Calculated properties

According to r2SCAN meta-GGA, the Y-Co-Ag compound Y4CoAg (space group F-43m) has a magnetic moment per atom of 0.00 μB/atom.

At the r2SCAN meta-GGA level, K2Pd(NO3)4 (space group P2_1/c) shows a N–O nearest-neighbor distance of 1.22 Å, a Pd–O nearest-neighbor distance of 2.01 Å and a K–O nearest-neighbor distance of 2.73 Å.

According to r2SCAN+rVV10, CsIn2NpCl6 (space group R3) has an energy separation to the next valence band of the same spin of 0.12 eV and a magnitude of the VBM offset between spin channels of 1.22 eV.

According to r2SCAN meta-GGA, Ba3WO6 (barium tungsten oxide) (space group P2_1/c) has a W–O nearest-neighbor distance of 1.93 Å and a Ba–O nearest-neighbor distance of 2.58 Å.

At the r2SCAN+rVV10 level, TaOF3 (space group Cmcm) shows a 5d-projected electron count per Ta site in the occupied bands of 2.1, an occupied Ta 5d band center relative to the valence band maximum of -3.63 eV, a 2p-projected electron count per O site in the occupied bands of 4.8, an occupied O 2p band center relative to the valence band maximum of -1.99 eV, a 2p-projected electron count per F site in the occupied bands of 5.5 and an occupied F 2p band center relative to the valence band maximum of -2.53 eV.

According to r2SCAN+rVV10, C20H14N2O2 (space group P2_1/c) has an energy separation between the two highest valence bands of 0.00 eV.

At the r2SCAN shifted to the HSE06 gap level, CsKCeF6 (cesium potassium cerium fluoride) (space group P-31c) shows a static index of refraction (electronic only) of 1.42, an optical dielectric constant of 2.01, an optical constant n at 589 nm of 1.43, a Δn (long-wavelength limit) of 0.021, a birefringence at 589 nm of 0.023 and an Abbe value of 51.

According to r2SCAN meta-GGA, the Zr-Co-Pd compound Zr2CoPd (space group Amm2) has an atomic volume of 17.8 Å³/atom.

According to r2SCAN meta-GGA, Hf6TiSb2 (hafnium titanium antimonide) (space group P-62m) has a mean Bader basin volume V_Bader of Hf of 19.0 Å^3, a mean Bader basin volume V_Bader of Ti of 18.6 Å^3 and a mean Bader basin volume V_Bader of Sb of 30.6 Å^3.

At the r2SCAN meta-GGA level, the Ti-V-Ir compound TiV2Ir9 (space group P4/mmm) shows a V–Ir nearest-neighbor distance of 2.66 Å, a nearest-neighbour spacing d(Ir–Ir) of 2.68 Å and a Ti–Ir nearest-neighbor distance of 2.70 Å.

At the r2SCAN meta-GGA level, the Hf-Mo-Ga compound HfMo2Ga2 (space group P4/mbm) shows an average Hf Bader charge of 1.35 e, an average Mo Bader charge of -0.08 e and an average Ga Bader charge of -0.60 e.

At the r2SCAN meta-GGA level, La3NiIr2Sn3 (space group P-62m) shows a dip position in the reflection spectrum of 520 nm and a reflectance at the local minimum of the reflection spectrum of 47 %.